DFT results

HSE06 run on BaRhAu2 (R-3m), on the lattice of BaRhCu2 finished: calculated band gap = 0.0 eV